DFT results

When the Ag_Pd defect (site 2 of 3) in Y2Pd4CuGa3 (space group C222) (1 in 12) is calculated with TM, the density of states within about 0.4 eV of the Fermi level is 0.545 states/eV per atom.
We ran r2SCAN on the Co_Rh^{0} defect in RuRhCo (space group I4mm) (27-atom cell) and found that its density of states within about 0.4 eV of the Fermi level is 1.186 states/eV per atom, its spin polarisation near the Fermi level is -8.22 %, its net spin moment of the cell is 21.8 μB and its largest spin moment on one atom is 1.980 μB.
When TaNiSi (space group Pnma) is calculated with HSE06, the density of states within about 0.4 eV of the Fermi level is 0.397 states/eV per atom.
When the Pb_Ti defect (14-fold site) in Ti2Ni (space group Fd-3m) (1 in 16) is calculated with HSE06, the density of states within about 0.4 eV of the Fermi level is 0.541 states/eV per atom.
We ran r2SCAN+rVV10 on a neutral Se-on-Te antisite in ZrPtSe2Te2 (space group P-3m1) (24-atom cell) and found that its density of states within about 0.4 eV of the Fermi level is 0.275 states/eV per atom.
We ran PBEsol on the Ca_Mg defect (next to 2 Cu, 2 La and 8 Mg) in Mg4LaCu (space group P-62m) (1 in 24) and found that its density of states within about 0.4 eV of the Fermi level is 0.653 states/eV per atom.
When the Zn_Cu defect in TaIrCu4 (space group F-43m) (1 in 16) is calculated with r2SCAN, the density of states within about 0.4 eV of the Fermi level is 0.341 states/eV per atom.
When the Ca_Zn^{0} defect in Ca6ZnAl (space group C2/m) (32-atom cell) is calculated with r2SCAN, the density of states within about 0.4 eV of the Fermi level is 0.804 states/eV per atom.
We ran TM on TiMn2Al (space group Fm-3m) (remark: doubtful) and found that its density of states within about 0.4 eV of the Fermi level is 0.605 states/eV per atom, its spin polarisation near the Fermi level is -81.32 % and its largest spin moment on one atom is 1.809 μB.
We ran PBEsol on the Li_Ni defect (site 3 of 3) in Fe4Pt2Pd5Ni5 (space group Cm) (20% Li) and found that its density of states within about 0.4 eV of the Fermi level is 0.902 states/eV per atom, its spin polarisation near the Fermi level is -56.82 %, its net spin moment of the cell is 17.46 μB and its largest spin moment on one atom is 3.158 μB.
We ran TASK on the Ag_Fe defect (next to 8 Fe) in triiron aluminide (space group Fm-3m) (1 in 24) and found that its density of states within about 0.4 eV of the Fermi level is 0.700 states/eV per atom, its spin polarisation near the Fermi level is -60.16 % and its largest spin moment on one atom is 2.782 μB.
We ran HSE06 on the O_B defect in tetragonal diiron boride (space group I4/mcm) (12.5% O) (remark: doubtful: the cell isn't fully relaxed) and found that its density of states within about 0.4 eV of the Fermi level is 0.290 states/eV per atom, its spin polarisation near the Fermi level is -30.99 %, its net spin moment of the cell is 45.69 μB and its largest spin moment on one atom is 3.175 μB.
When the Vac_Hf^{0} defect in Y2HfP3 (space group I4/mmm) (30-atom cell) is calculated with MS-PBEl, the density of states within about 0.4 eV of the Fermi level is 0.149 states/eV per atom.
When the P_C defect in Hf4ZrC4 (space group I4/m) (1 in 16) is calculated with r2SCAN+SOC, the density of states within about 0.4 eV of the Fermi level is 0.283 states/eV per atom.
When the Sb_Ta defect in 1T-tantalum(IV) sulfide (1 in 9) is calculated with r2SCAN+D3(BJ), the density of states within about 0.4 eV of the Fermi level is 0.386 states/eV per atom.
We ran PBEsol on Ta5Mo3 (space group I4mm) and found that its density of states within about 0.4 eV of the Fermi level is 0.870 states/eV per atom.
When the Ge_As defect (site 1 of 2) in K2Mo3As3 (space group P-6m2) (1 in 12) is calculated with LDA, the density of states within about 0.4 eV of the Fermi level is 0.559 states/eV per atom.
When TiMo2VS8 (space group P3m1) is calculated with rVV10, the density of states within about 0.4 eV of the Fermi level is 0.255 states/eV per atom, the spin polarisation near the Fermi level is -19.76 % and the largest spin moment on one atom is 0.816 μB.
We ran r2SCAN+D3(BJ) on TaSn3S8 (space group C2/m) and found that its density of states within about 0.4 eV of the Fermi level is 0.164 states/eV per atom.
We ran r2SCAN on W substituting for Mo in MoCo4Pt (space group F-43m) (1 in 4) (remark: doubtful) and found that its density of states within about 0.4 eV of the Fermi level is 1.081 states/eV per atom, its spin polarisation near the Fermi level is -54.15 %, its net spin moment of the cell is 23.66 μB and its largest spin moment on one atom is 1.716 μB.
When Pt24HfIn15 (space group P-6m2) is calculated with r2SCAN, the density of states within about 0.4 eV of the Fermi level is 0.233 states/eV per atom.
We ran PBEsol on Mo7WCr (space group Fmm2) and found that its density of states within about 0.4 eV of the Fermi level is 0.672 states/eV per atom and its energy of mixing from Mo8Cr and W8Cr in the I4/mmm structure is -1.626 meV/atom.
When the In_Si defect (site 2 of 5) in Ge6Si5C (space group Pmm2) (1 in 20) is calculated with GFN1-xTB (tight binding), the density of states within about 0.4 eV of the Fermi level is 0.123 states/eV per atom.
When Rh3Bi2S2 (space group I2_13) is calculated with HSE12s, the density of states within about 0.4 eV of the Fermi level is 0.423 states/eV per atom.
When the Pb_Ag defect in TiMo5IrAg (space group Pmm2) (1 in 4) is calculated with HSE06, the density of states within about 0.4 eV of the Fermi level is 0.705 states/eV per atom.
We ran MVS on the Rh_Co defect (site 1 of 2) in RuCo4Cu9 (space group P-6m2) (25% Rh) and found that its density of states within about 0.4 eV of the Fermi level is 0.730 states/eV per atom, its spin polarisation near the Fermi level is -39.61 %, its net spin moment of the cell is 6.588 μB and its largest spin moment on one atom is 1.932 μB.
We ran PBEsol on Pd5Se8 (space group I-4m2) and found that its density of states within about 0.4 eV of the Fermi level is 0.457 states/eV per atom.
When the Au_Ag defect (next to 9 Ag and 3 Cu) in Ag2Cu5Al5 (space group P3m1) (1 in 8) is calculated with HSE06, the density of states within about 0.4 eV of the Fermi level is 0.255 states/eV per atom.
When Ag substituting for Fe in FeSi (space group Pm-3m) (6.25% Ag) is calculated with optPBE-vdW (remark: doubtful), the density of states within about 0.4 eV of the Fermi level is 0.559 states/eV per atom.
When γ′-TaCo3 is calculated with r2SCAN+SOC, the density of states within about 0.4 eV of the Fermi level is 0.801 states/eV per atom.
We ran r2SCAN on a neutral H interstitial in Ti5C3P2 (space group R-3m) (40-atom cell) and found that its density of states within about 0.4 eV of the Fermi level is 0.357 states/eV per atom.
When Ta6VMo5C2N6 (space group Cm) (far pair) is calculated with r2SCAN+D3(BJ)-ATM, the density of states within about 0.4 eV of the Fermi level is 0.416 states/eV per atom.